First-principles data

r2SCAN gives the (10-10) ErCu4Be surface [No. 187] (slab: large) an adsorption energy of H2O by r2SCAN of -1.02 eV, an adsorption energy of NH3 by r2SCAN of -1.07 eV and an adsorption energy of H2O less that of NH3 by r2SCAN of 0.057 eV.

r2SCAN gives the (11-1) Cs12Hg12GaSb11Se36 surface [No. 8] (remark: perhaps lowered by a distortion) a surface energy of 0.13 J/m².

r2SCAN+rVV10 gives Sr2GaSbO6 [I4/m] a density of 6.36 g/cm³, an energy above competing phases of -37 meV/atom and a cohesive energy of 5.23 eV/atom. When it is measured, the density is 6.22 g/cm³ (tetragonal).

r2SCAN gives the (201) Mg2Au5Al surface [No. 55] (remark: on (201), next to Au) an energy of H2's fragments side by side in r2SCAN of 0.24 eV.

r2SCAN predicts that the (210) surface of ScNiP [Pnma] (no spin) has a surface energy of 1.40 J/m².

r2SCAN gives the (211) HfZr4TiSi4 surface [No. 83] a surface energy of 1.97 J/m².

r2SCAN gives pyrochlore Ca2Ir2O7 a largest atomic moment of 0.19 μB, a magnetisation of 0.08 T, a size of the spin polarisation at Fermi level of 51 % and a lead of parallel spins over the best other order of 4 meV per magnetic atom.

r2SCAN gives the (110) surface plane of copper(II) sulfate (CuSO4) [No. 62] a surface energy of 0.48 J/m².

r2SCAN+rVV10, for its lowest face predicts that ScHfSb [No. 129] has a surface energy of 0.99 J/m² and a work function of 2.90 eV.

the study of adsorption in HSE06+D4 (starting from r2SCAN's structures) gives the (112) LaIr2B2C surface [No. 139] an adsorption energy of H by HSE06+D4 of -1.18 eV, an adsorption energy of S by HSE06+D4 of -2.82 eV and an adsorption energy of H less that of S by HSE06+D4 of 1.64 eV.

r2SCAN predicts that the (116) Rh4Be3Si surface [No. 139] has a work function of 4.74 eV.

r2SCAN predicts that the (0001) Ba3Ru2O9 surface [No. 166] has a work function of 4.12 eV.

r2SCAN predicts that TaPt12Al3 [P4/mmm] has a magnetic moment of 0.00 μB per atom.

HSE06 with spin-orbit coupling where it matters, over all directions gives delafossite silver gallium oxide [No. 166] an electron effective mass of 0.37 electron masses.

r2SCAN gives the (10-14) Y2SiTe surface [No. 166] (remark: on (10−14), next to Si and Y) a barrier to splitting adsorbed H2 in r2SCAN of 0.64 eV, a barrier to splitting gaseous H2 in r2SCAN of 0.466 eV, an energy of H2's fragments side by side in r2SCAN of 0.36 eV and a transition-state energy for splitting H2 in r2SCAN of 0.47 eV.

PBEsol predicts that Zr3Si2 [No. 127] has a volume of 18.2 Å³ per atom.